formula & case & functional & remark & result \\
\hline
amorphous Si3N4 with 4.3 NH2 and 4.3 NH per nm² & reaction N-H* + Ru(cymene)(chd) → N-Ru(chd)(cymene·H)* (Ru(cymene)(chd) = (1,3-cyclohexadiene)(p-cymene)ruthenium), 1.16 nm² cell & rev-vdW-DF2//r2SCAN+rVV10 & r2SCAN+rVV10 missed its lab check on barriers; a lower path may exist; crowded by its periodic images; its edge-sharing tetrahedra may be unusually reactive; one patch of a glass that a learned potential made; the saddle may be that of another motion; the slab has a lower form & barrier height measured from the adsorbed state 1.70 eV; transition-state level, with the zero of energy at the separated reactants 0.81 eV \\
α-cristobalite SiO$_{2}$(101) surface with a single-silanol density of 4.9 nm⁻² & reaction O-Zr(C5H5)(NMe2)2* + O3 → O-Zr(NMe2)2(C5H5O3)* (oxidant's insertion; following O-H* + ZrCp(NMe2)3 → O-Zr(C5H5)(NMe2)2* + HNMe2; the grafted Zr is bonded to one O of the surface), A = 1.63 nm² per surface cell & RPBE//r2SCAN+rVV10 & not checked against measurements; an electron probably moves on adsorption; one determinant describes ozone poorly; the surface has already gained unpaired spins & ΔE‡ (from the adsorbed state) 0.75 eV \\
(001)-oriented tetragonal SrTiO$_{3}$ with a clean SrO-terminated surface & etch step *OH + *OH → *O + H2O(g) (H2O forming from OH and a neighbouring OH; once the site has reacted with 2 HBr), surface area of 1.21 nm² per cell & HSE06-D3(BJ)//r2SCAN+rVV10 & not checked against measurements; a higher saddle may lie on the way; the initial surface may have a lower form; the saddle covers only a later part of the step & activation barrier 0.45 eV; overall barrier including desorption (largest rise from any state to a later one) 1.50 eV \\
Si(100)-(2×1), with one H on each dimer atom & reaction Si-H* + AlMe2Cl → Si-AlMeCl* + CH4 (ligand exchange on a hydrogen-ended surface), 1.18 nm² cell & HSE06-D3(BJ)//r2SCAN+rVV10 with a ωB97M-V cluster correction & not checked against measurements & intrinsic activation energy (adsorbed state to transition state) 1.46 eV; energy of the activated complex with the isolated reactants taken as zero 0.81 eV; reverse activation barrier E$_{a}$,r with respect to the adsorbed products 1.64 eV; overall energy barrier including desorption (largest rise from any state to a subsequent one) 1.46 eV \\
fluorinated β-Ga$_{2}$O$_{3}$(010) with 11.6×10¹⁴ F/cm² & ligand transfer F* + GaCl3 → Cl* + GaFCl2, which hands Cl to a top Ga atom (originally bonded to 3 F and 2 O), surface area of 1.37 nm² per cell & HSE06-D3(BJ)//r2SCAN+rVV10 & r2SCAN+rVV10 missed its lab check on barriers; a higher saddle may lie on the way; a lower path may exist; the surface is metastable, as it has a lower form & barrier height measured from the adsorbed state 0.80 eV; relative energy of the transition state, with the separated reactants as zero -1.09 eV; reverse barrier height referenced to the adsorbed products 0.37 eV \\
Si0.5Ge0.5(100), with OH on each dimer's Si and H on its Ge, on alternate sides of the row & reaction BuSH → SBu* + H* (by S-H scission, opening one of the surface's Si-Ge bonds; BuSH = butanethiol), A = 1.22 nm² per cell & r2SCAN+rVV10 & this method missed its lab check on barriers; one random arrangement of the alloy & barrier height measured from the adsorbed state 1.24 eV; transition-state level, with the zero of energy at the separated reactants 0.56 eV \\
NiAl (110), bare & reaction HfCl4 → HfCl3* + Cl*, A = 0.92 nm² per cell & RPBE//r2SCAN+rVV10 & r2SCAN+rVV10 missed its lab check on barriers & barrier height measured from the adsorbed state 0.29 eV; transition-state level, with the zero of energy at the separated reactants 0.38 eV \\
Si$_{27}$C$_{18}$O$_{45}$H$_{54}$ supercell representing low-k OSG (SiCOH) with 2 terminal methyls per 3 Si & reaction Si-O + HF → Si-F + H-O of one molecule with one Si-O bond, bond with the minimum transition-state energy among those sampled & rev-vdW-DF2 on r2SCAN+rVV10 geometries & barely checked against measurements; the glass is a bond-switching model; probably about 0.2 eV too low, to judge by coupled cluster on molecules & E$_{act}$ with respect to the molecule's most favorable state next to the bond 0.92 eV \\
a-HfO$_{2}$ with a surface OH coverage of 6.7 per nm² & reaction O-H* + HfCp2Me2 → O-Hf(C5H5)Me2* + CpH (HfCp2Me2 = bis(cyclopentadienyl)dimethylhafnium), A = 1.19 nm² per cell & rev-vdW-DF2//r2SCAN+rVV10 & r2SCAN+rVV10 missed its lab check on barriers; one patch of a glass that a learned potential made & barrier height measured from the adsorbed state 1.24 eV; transition-state level, with the zero of energy at the separated reactants 0.23 eV \\
bare GaP(110) surface & reaction N (adatom) + P (top layer) → N (top layer) + P (adatom) (an adatom's exchange into the top layer), A = 1.25 nm² per surface cell & rev-vdW-DF2//r2SCAN+rVV10 & not checked against measurements & reaction barrier starting from an intermediate, E$_{act}$ 1.16 eV; activation energy of the reverse reaction starting from an intermediate 1.02 eV \\
InF$_{3}$(01$\bar{1}$2) surface & ligand transfer F* + SiCl2(CH3)2 → Cl* + SiFCl(CH3)2, which hands Cl to a top In atom (originally bonded to 6 F), surface area of 1.17 nm² per cell & rev-vdW-DF2//r2SCAN+rVV10 & r2SCAN+rVV10 missed its lab check on barriers & barrier height measured from the adsorbed state 0.17 eV; relative energy of the transition state, with the separated reactants as zero -0.21 eV; reverse barrier height referenced to the adsorbed products 0.89 eV; overall barrier including desorption (largest rise from any state to a later one) 0.32 eV \\
AlN(10$\bar{1}$0) surface terminated by one NH$_{2}$ per top-layer Al and one H per top-layer N & reaction N-H* + SiMe3(NMe2) → N-SiMe3* + HNMe2 (first ligand exchange), A = 0.93 nm² per surface cell & RPBE//r2SCAN+rVV10 & r2SCAN+rVV10 missed its lab check on barriers & ΔE‡ (from the adsorbed state) 2.27 eV; ΔE‡ measured from the infinitely separated reactants 2.63 eV; E$_{b}$,rev referenced to the adsorbed products 1.95 eV; overall energy barrier including desorption (largest rise from any state to a later one) 2.63 eV \\
TiN (100), bare & reaction HfCp2Cl2 → C10H9Cl2Hf* + H* (by C-H scission, with the H going to the surface's N; HfCp2Cl2 = dichlorobis(cyclopentadienyl)hafnium), A = 1.16 nm² per cell & rev-vdW-DF2//r2SCAN+rVV10 & r2SCAN+rVV10 missed its lab check on barriers & barrier height measured from the adsorbed state 0.82 eV; transition-state level, with the zero of energy at the separated reactants -0.21 eV \\
amorphous WO$_{3}$ slab with a surface OH density of 4.1 per nm², modeling the native oxide on tungsten & reaction HfI4 → HfI3* + I*, A = 1.46 nm² per cell & optB88-vdW//r2SCAN+rVV10 & r2SCAN+rVV10 missed its lab check on barriers; from a constrained structure, not a true saddle; one patch of a glass that a learned potential made & barrier height measured from the adsorbed state 0.26 eV; transition-state level, with the zero of energy at the separated reactants -1.09 eV \\
Cu2O(100) with 5.6 bridging OH per nm² (a model of copper's native oxide) & reaction O-H* + RuCpEt(CO)2 → O-Ru(C5H5)(CO)2* + C2H6 (RuCpEt(CO)2 = dicarbonyl(cyclopentadienyl)(ethyl)ruthenium), 1.43 nm² cell & HSE06-D3(BJ)//r2SCAN+rVV10 & r2SCAN+rVV10 missed its lab check on barriers & barrier height measured from the adsorbed state 2.11 eV; transition-state level, with the zero of energy at the separated reactants 1.18 eV \\
HfF4(100) & ligand transfer F* + GeCl4 → Cl* + GeFCl3, which hands Cl to a top Hf atom (originally bonded to 6 F), 1.52 nm² cell & RPBE//r2SCAN+rVV10 & r2SCAN+rVV10 missed its lab check on barriers & barrier height measured from the adsorbed state 0.67 eV; relative energy of the transition state, with the separated reactants as zero 1.29 eV; reverse barrier height referenced to the adsorbed products 0.15 eV; overall barrier including desorption (largest rise from any state to a later one) 1.29 eV \\
pristine anatase TiO$_{2}$(101) & etch step *TiCl + HCl(g) → *TiCl-Cl + H (on 1 O) (HCl splitting its H-Cl bond; once the site has reacted with 1 HCl), surface area of 1.16 nm² per cell & RPBE//r2SCAN+rVV10 & not checked against measurements; a higher saddle may lie on the way; the saddle covers only a later part of the step & barrier height measured from the adsorbed state 0.15 eV; relative energy of the transition state, with the separated reactants as zero 0.04 eV \\
clean GaN(0001) with N adatoms, strained by +3.0% in its plane & reaction 2 N (adatoms) → N2(g) (desorption of a group V dimer) at two adatoms in neighbouring hollows (bare N and bare N), not counting the cost of moving one adatom there from the 2×2 pattern, 1.11 nm² cell & rev-vdW-DF2//r2SCAN+rVV10 & not checked against measurements; a spin crossing wasn't calculated; the surface rearranged as it relaxed & activation barrier 2.40 eV \\
4H-SiC(0001) surface with each topmost Si atom terminated by one H atom & etch step (*C)3SiH + HF(g) → (*C)2SiHF + *CH (HF breaking the Si-C back bond), simulation cell of 0.98 nm² & RPBE//r2SCAN+rVV10 & r2SCAN+rVV10 missed its lab check on barriers; on the hexagonally stacked one of this polytype's two terraces & barrier height ΔE‡ above the adsorbed pre-reaction complex 2.56 eV; transition-state energy minus the sum of the isolated reactant energies 2.57 eV; activation energy of the reverse reaction 1.51 eV \\
bare Mo(110) surface & reaction Mo(NtBu)2(NMe2)2 → Mo(NtBu)(NMe2)2* + NtBu* (Mo(NtBu)2(NMe2)2 = bis(tert-butylimido)bis(dimethylamido)molybdenum), A = 1.54 nm² per cell & RPBE//r2SCAN+rVV10 & r2SCAN+rVV10 missed its lab check on barriers & barrier height measured from the adsorbed state 0.22 eV; transition-state level, with the zero of energy at the separated reactants -0.18 eV \\
hydrogen-passivated germanium (001) surface with 2×1 periodicity & reaction BCl3(g) + H* → BCl2* + HCl(g) (exchange with a surface group; the two bonds swap partners) at a surface Ge atom, A = 2.56 nm² per surface cell & ωB97M-V//r2SCAN+rVV10 & not checked against measurements & ΔE‡ (from the adsorbed state) 1.55 eV; ΔE‡ measured from the infinitely separated reactants 1.30 eV; E$_{b}$,rev referenced to the adsorbed products 1.04 eV; overall energy barrier including desorption (largest rise from any state to a later one) 1.55 eV \\
clean (001) facet of m-ZrO$_{2}$ & etch step *Zr + *OH + HF(g) → *Zr-F + H2O(g) (HF turning OH into H2O; once the site has reacted with 1 HF), surface area of 1.07 nm² per cell & RPBE//r2SCAN+rVV10 & not checked against measurements; a barrierless path may exist; a lower path may exist; the surface is metastable, as it has a lower form & barrier height measured from the adsorbed state 0.53 eV; relative energy of the transition state, with the separated reactants as zero 0.26 eV; reverse barrier height referenced to the adsorbed products 0.68 eV \\
bare Co(0001) surface & reaction Ti(NMe2)4 → Ti(NMe2)3* + NMe2* (Ti(NMe2)4 = tetrakis(dimethylamido)titanium), A = 0.84 nm² per cell & optB88-vdW//r2SCAN+rVV10 & r2SCAN+rVV10 missed its lab check on barriers; crowded by its periodic images; the saddle may be that of another motion & barrier height measured from the adsorbed state 0.44 eV; transition-state level, with the zero of energy at the separated reactants -1.50 eV \\
a-Al$_{2}$O$_{3}$ with a surface OH coverage of 7.2 per nm² & reaction SiMe3Cl → SiC3H9* + Cl* (SiMe3Cl = chlorotrimethylsilane), A = 1.11 nm² per cell & rev-vdW-DF2//r2SCAN+rVV10 & r2SCAN+rVV10 missed its lab check on barriers; one patch of a glass that a learned potential made; the slab has a lower form & barrier height measured from the adsorbed state 0.78 eV; transition-state level, with the zero of energy at the separated reactants 0.12 eV \\